Calculated properties

Q: What does LAK on r2SCAN geometries give for a Zn atom (bonded to 5 O; 3.56 Å from the defect) at an O vacancy holding one H (charge -1; as H on metal; the missing O was bonded to 2 In, 1 Ga and 1 Zn; nearest metals Zn at 1.7 Å, Ga at 1.7 Å, In at 2.0 Å, In at 2.3 Å and Zn at 3.2 Å) in amorphous InGaZnO₄ cooled from the melt at 3 K/ps (remark: such values missed their lab check; a learned potential made the glass; it may ionize in a larger cell; metals trap two of the electrons, and in HSE06 such forms are almost never as stable as charge +1)?
A: The ⁶⁷Zn quadrupolar coupling constant C_Q is 13.4 MHz.